First-principles data

formula	space group	case	functional	magnetization M [Bohr magnetons per atom]
CdCuO<sub>2</sub>	P3m1	+0.8% uniaxial strain along [0001]	DFT (LDA)	0.00